Calculated properties

formula  case  theory  remark  energy relative to the wurtzite film [meV per formula unit]
Zn/Hf co-substituted AlN in the layered hexagonal phase, kept flat, with cation-site fractions of 16.7% and 16.7%, respectively  epitaxial constraint: wurtzite-phase (0001), biaxial strain -2%, single quasirandom configuration, Al32Zn8Hf8N48  DFT-LDA  not checked against measurements  432.7
Zn/Si co-substituted GaN in the layered hexagonal phase, kept flat, with cation-site fractions of 16.7% and 16.7%, respectively  epitaxial constraint: wurtzite-phase (0001), biaxial strain +2%, single quasirandom configuration, Ga32Zn8Si8N48  r²SCAN+rVV10  not checked against measurements  479.5